{"formula": "WSnO4", "sg": "Pnna", "xc": "Meep, on r²SCAN with the gap of HSE06", "wire-grid ER (248 nm) [dB]": 14.7, "WGP transmittance T at λ = 248 nm [%]": 61}